Calculated properties

Ge on Si's site next to a vacancy of C in 4H-SiC (P63mc) (on the hexagonal site of Si and the quasi-cubic site of C, net spin 0 μB at charge 0 and 1 μB at charge -1, in a metastable form at charge -1) was studied in r2SCAN (remark: such values missed their lab check), where its Franck–Condon relaxation energy in charge state 0 after a vertical transition from charge state -1 equals 0.53 eV, its Huang-Rhys parameter for charge state 0, from the relaxed geometry of charge state -1 equals 14, its effective vibrational quantum ħΩ at charge 0 along the generalized coordinate Q between charge states 0 and -1 equals 33 meV, its Franck–Condon relaxation energy in charge state -1 after a vertical transition from charge state 0 equals 0.49 eV, its Huang-Rhys parameter for charge state -1, from the relaxed geometry of charge state 0 equals 13 and its effective vibrational quantum ħΩ at charge -1 along the generalized coordinate Q between charge states 0 and -1 equals 32 meV.
Within DD-r2SCAN, a nearest-neighbor F_N–Hᵢ pair in wurtzite GaN (P6₃mc) (net spin 0 μB at charge +3 and 1 μB at charge +2) (remark: one charge is never the lowest (negative U); the pair isn't bound at some charges; from an extrapolated curve; such values missed their lab check) is found to have a Franck–Condon relaxation energy in charge state +2 after a vertical transition from charge state +3 of 1.06 eV.
Within HISS, Na on Al's site in wurtzite AlN (P63mc) (net spin 1 μB at charge -1 and 0 μB at charge -2) (remark: such values missed their lab check) is found to have a Franck–Condon relaxation energy in charge state -1 after a vertical transition from charge state -2 of 0.87 eV, a Huang-Rhys parameter for charge state -1, from the relaxed geometry of charge state -2 of 13, an effective vibrational quantum ħΩ at charge -1 along the generalized coordinate Q between charge states -1 and -2 of 61 meV, a Franck–Condon relaxation energy in charge state -2 after a vertical transition from charge state -1 of 0.93 eV, a Huang-Rhys parameter for charge state -2, from the relaxed geometry of charge state -1 of 13 and an effective vibrational quantum ħΩ at charge -2 along the generalized coordinate Q between charge states -1 and -2 of 66 meV.
Within HISS, interstitial C next to interstitial N in diamond cubic Si (Fd-3m) (net spin 1 μB at charge 0 and 0 μB at charge -1) (remark: such values missed their lab check) is found to have a Franck–Condon relaxation energy in charge state 0 after a vertical transition from charge state -1 of 0.12 eV, a Huang-Rhys parameter for charge state 0, from the relaxed geometry of charge state -1 of 3.0, an effective vibrational quantum ħΩ at charge 0 along the generalized coordinate Q between charge states 0 and -1 of 41 meV, a Franck–Condon relaxation energy in charge state -1 after a vertical transition from charge state 0 of 0.12 eV, a Huang-Rhys parameter for charge state -1, from the relaxed geometry of charge state 0 of 2.9 and an effective vibrational quantum ħΩ at charge -1 along the generalized coordinate Q between charge states 0 and -1 of 43 meV.
The V_Ge defect in hexagonal GeO₂ (net spin 0 μB at charge 0 and 1 μB at charge -1, in a metastable form at charge 0) was studied in HSE06 (remark: a lower electronic state was found; it has rearranged away from the named sites; one charge is never the lowest (negative U); such values missed their lab check), where its Franck–Condon relaxation energy in charge state 0 after a vertical transition from charge state -1 equals 3.85 eV.
A nearest-neighbor P_Si–P_Si pair in quartz (O₂Si) (P3₂21) (net spin 1 μB at charge +1 and 0 μB at charge 0) was studied in r2SCAN (remark: one charge is never the lowest (negative U); such values missed their lab check), where its Franck–Condon relaxation energy in charge state +1 after a vertical transition from charge state 0 equals 1.90 eV and its Franck–Condon relaxation energy in charge state 0 after a vertical transition from charge state +1 equals 2.31 eV.
Within r2SCAN, the Pᵢ defect in zinc-blende GaP (net spin 0 μB at charge +1 and 1 μB at charge 0, in a metastable form at charge 0) (remark: such values missed their lab check) is found to have a Franck–Condon relaxation energy in charge state +1 after a vertical transition from charge state 0 of 0.56 eV, a Huang-Rhys parameter for charge state +1, from the relaxed geometry of charge state 0 of 40, an effective vibrational quantum ħΩ at charge +1 along the generalized coordinate Q between charge states +1 and 0 of 14 meV, a Franck–Condon relaxation energy in charge state 0 after a vertical transition from charge state +1 of 0.24 eV, a Huang-Rhys parameter for charge state 0, from the relaxed geometry of charge state +1 of 16 and an effective vibrational quantum ħΩ at charge 0 along the generalized coordinate Q between charge states +1 and 0 of 13 meV.
Within DD-r2SCAN, N on O's site in MgO (Fm-3m) (net spin 2 μB at charge +1 and 1 μB at charge 0) (remark: such values missed their lab check) is found to have a Franck–Condon relaxation energy in charge state +1 after a vertical transition from charge state 0 of 1.28 eV, a Huang-Rhys parameter for charge state +1, from the relaxed geometry of charge state 0 of 19, an effective vibrational quantum ħΩ at charge +1 along the generalized coordinate Q between charge states +1 and 0 of 59 meV, a Franck–Condon relaxation energy in charge state 0 after a vertical transition from charge state +1 of 1.38 eV, a Huang-Rhys parameter for charge state 0, from the relaxed geometry of charge state +1 of 20 and an effective vibrational quantum ħΩ at charge 0 along the generalized coordinate Q between charge states +1 and 0 of 62 meV.